Simulation summary

formula, symmetry, system, theory, remark, result
elementary step CH2C(C)O* + * → CHC(C)O* + H* on Mo(110), -, -, RPBE//rev-vdW-DF2, -, activation energy from the adsorbed reactant 1.14 eV
free-standing (100) slab of polar orthorhombic (Pca21) Hf0.5Zr0.5O2 with 6 cation layers, -, "3 H2O adsorbed for every 26 Å² of each face, alternately stacked Hf and Zr planes, polar direction parallel to c", r2SCAN+rVV10, not checked against measurements, "polar displacement at the film centre normalised to bulk, projected on the bulk polarisation direction 99 %; size of the in-plane polar shift between the cation and anion sublattices in the middle of the film 0.285 Å; polar displacement of cations relative to anions at the film center, toward the positive surface 0.005 Å"
added Rh atom in hydrogenated amorphous silicon carbide with 42% H (SiC:H), -, "charge state +1, EF at midgap, averaged over the lowest-energy site of each cell", r2SCAN, not checked against measurements; the glass is a bond-switching model, heat of solution relative to bulk Rh 1.27 eV; solution energy relative to an isolated Rh atom -4.13 eV
CH4 on the bare tungsten (110) surface, -, "not dissociated, surface concentration 0.88E14 cm-2", r2SCAN+rVV10, -, "d_min(H_ads···W_surf), nonbonded 2.74 Å; largest change in C-H bond length on adsorption 0.009 Å"
the gas-phase dissociative electron attachment e⁻ + SH(NMe2) → S(NMe2)⁻ + H, -, -, r2SCAN-D4//ωB97X-D3(BJ), not checked against measurements, 0 K thermochemical limit for the reaction 1.71 eV
substitutional Sn on the W site in amorphous W2C, -, site average, RPBE on r2SCAN geometries, not checked against measurements; a learned potential made the glass, E_sub with μ_Sn and μ_W set to the bulk elements 1.96 eV
surface-bound atomic sulfur on aluminum (111), -, "most favorable site, 2.0 S atoms nm⁻²", rev-vdW-DF2, -, maximum host-atom displacement 0.13 Å; host-lattice strain energy 0.15 eV
ferroelectric LiTaO3, R3c, W on Ta's site, HSE06, this charge state isn't settled, "d_min(W–O), q = -2 2.04 Å; W dopant offset from the lattice site at q = -2 0.10 Å; d_min(W–O), q = -3 2.04 Å; W dopant offset from the lattice site at q = -3 0.10 Å"
YCu2Sn2, P4/nmm, r2SCAN structure, LAK, -, "ρ₀λ product along a (constant mean free path approximation) 14.9 ×10⁻¹⁶ Ω m²; (ρ₀λ)_c, constant mean free path 20.3 ×10⁻¹⁶ Ω m²; resistivity × mean free path (constant MFP, based on direction-averaged conductivity) 16.3 ×10⁻¹⁶ Ω m²"
PtSi, Pnma, "free-standing 0.45 nm diameter [100] nanowire, 6 atoms per repeat, as Pt3Si3", r2SCAN, not checked against measurements; partly reconstructed from the ideal cut, excess energy with respect to bulk at 0 K 1.443 eV per atom; (E − E_bulk)/A at 0 K (A the nominal surface area) 1.73 J/m2
ordered In0.125Al0.875N, "Cm, no. 8", "Si_N, chemically ordered alloy, 2a site, 4 Al neighbors, mean bond length 1.94 Å", r2SCAN with HSE06 band edges, this method missed its lab check on levels, zero-phonon line energy E_ZPL for capture of a hole by the defect with charge -1 2.79 eV; reorganisation energy λ for hole capture by a centre of charge -1 0.64 eV; average phonon energy for hole capture in charge state -1 70 meV; lower bound on the electron–phonon coupling strength (Huang–Rhys S) for hole capture at defect charge -1 9.1; classical energy barrier for hole capture by multiphonon emission at charge -1 1.80 eV; luminescence band width at 300 K for capture of a hole by the defect with charge -1 0.53 eV
surface reaction Al(CH3)3(ads) → Al(CH3)2(ads) + CH3(ads) on Rh(111) at an initial CH3 coverage of 3.0 nm⁻², -, surface cell area 1.01 nm², harmonic transition-state theory on RPBE//rev-vdW-DF2, "the layer rearranges into a higher form than its reference, and a lower one may exist; the search may have missed a lower arrangement of the layer; only an estimate, as no saddle converged; may be too fast, as any rise to the separated fragments isn't counted", "log10 of the forward rate coefficient in s⁻¹ at 200 °C 13.0; log10 of the forward rate coefficient in s⁻¹ at 300 °C 13.1; log10 of the forward rate coefficient in s⁻¹ at 400 °C 13.1; log10 of the probability of reaction per impinging gas molecule at 300 °C, provided the layer does not block it 0.0"
the first transition state in the aqueous oxidation of the Ge-Te bond of GeH2(OH)-TeGeH3 (a cluster model of GeTe) by Br2, -, "3 further explicit waters, etchant at 1 mol/L, multistep oxidation; at this point: Te-Br forms", ωB97M-V/SMD//B3LYP-D4, -, Ge-Te Wiberg bond order (bond to the leaving group) 1; intrinsic atomic orbital partial charge on the central germanium atom 0.74 e; leaving-tellurium IAO charge -0.16 e
amorphous SiBCN network in which 8% of the atoms are hydrogen (simulation cell Si28B24N54C8H10), -, "one CO molecule, at rest in the deepest energy well of a single cell, centered 3.14 Å from the closest atom of the undisturbed matrix, with a closest contact of 2.79 Å between O and H", r2SCAN+rVV10, "the glass is a bond-switching model; for the intact gas, which may also react with the glass", "ω_harm of the guest (highest mode, fixed host) 2150 cm⁻¹; 2nd highest guest harmonic frequency in the frozen-host approximation 150 cm⁻¹; ω_harm of the guest (3rd highest mode, fixed host) 130 cm⁻¹; 4th highest harmonic eigenfrequency of the guest with the glass immobilised 90 cm⁻¹; 5th highest harmonic eigenfrequency of the guest with the glass immobilised 50 cm⁻¹; 6th highest harmonic eigenfrequency of the guest with the glass immobilised 30 cm⁻¹"
initially clean Cu(110) after adsorption of 5.6 Cl atoms per nm², -, "reaction Cl(g) → Cl(surface), 0.72 nm² surface cell", rev-vdW-DF2//r2SCAN+rVV10, r2SCAN+rVV10 missed its lab check, mean reaction energy between zero coverage and this coverage -3.64 eV
hydrogen interstitial close to the amorphous ZrO2/amorphous Al2O3 interface, -, "site in a-ZrO2 at 2.8 Å from interface no. 1, bound to 1 O in the +1 state and to 2 Zr in the -1 state", HSE06, "one site in one model; the H stays a proton, with its electrons on the stack's own atoms", "total spin moment in charge state 0 1 μB; d_min of the H atom (bond to O, q = 0) 0.963 Å; Q(H) from IAO analysis, charge state 0 0.39 e; peak single-atom spin from Hirshfeld population analysis, on Zr, in the 0 charge state 0.47 μB"
NiAl (nickel monoaluminide), "Pm-3m, no. 221", "Ti_Al, CsCl prototype, 108 atoms in the defect-free supercell", r2SCAN, -, magnetic moment on the Ti atom 0.00 μB
cleavage of the W(CO)2(N2)–CO bond in gas-phase W(CO)3(N2), -, -, ωB97M-V//ωB97X-D3(BJ), not checked against measurements, BDE(0 K) 2.37 eV
N at the Cu(111)/bilayer graphene coincidence interface, -, "area per solute 0.66 nm², commensurate at 12:13 surface cells, twist angle of 16.1°, in-plane strains of -1.5% and -1.5% in the graphene", r2SCAN+rVV10, "not checked against measurements; an idealized interface, with no sites tried inside the graphene", "lowest segregation energy, referenced to an interstitial site in bulk Cu (negative values favour segregation) -0.54 eV"
N on O's site in amorphous In-Ga-Zn oxide (In:Ga:Zn = 1:1:2), -, "at an O site originally bonded to Ga at 1.92 Å, Zn at 1.94 Å, Zn at 2.03 Å, In at 2.20 Å, Fermi level at the conduction band minimum, against ½N2 and ½O2", HSE06, "a learned potential made the glass; not checked against measurements, and a related check on crystals missed; one site in one model", formation energy in charge state +1 5.89 eV; formation energy in charge state -1 3.87 eV
Te⁺ production in the gas phase through e⁻ + TeBr → Te⁺ + Br + 2e⁻, -, -, r2SCAN-D4//ωB97X-D3(BJ), not checked against measurements, 0 K thermochemical limit for the reaction 11.36 eV
N2* → 2 N* on Si-terminated tetragonal MoSi2(112), -, -, harmonic transition-state theory on rev-vdW-DF2, this method missed its lab check on barriers; the surface itself rearranges, "log10 of the forward rate coefficient in s⁻¹ at 200 °C -1.3; log10 of the forward rate coefficient in s⁻¹ at 300 °C 0.5; log10 of the forward rate coefficient in s⁻¹ at 400 °C 1.8; log10(k_rev/s⁻¹) at 300 °C, per site at unit coverages -11.2; reactive sticking coefficient at 300 °C (log10) -11.7"
gaseous MoOCl(OtBu), -, name: (tert-butoxo)chlorooxomolybdenum, binary-encounter-Bethe (BEB) theory on Hartree-Fock orbitals with an ωB97M-V threshold, not checked against measurements; Hartree-Fock's electronic state may differ from DFT's, peak total electron-impact ionisation cross-section 19.4 Å²; peak position of the electron-impact ionization cross section 82 eV
dissociative ionization of gaseous SiOF(OH) by electron impact to give SiOF + OH⁺ + 2 e⁻, -, -, r2SCAN-D4//ωB97X-D3(BJ), not checked against measurements, 0 K thermochemical limit for the reaction 18.11 eV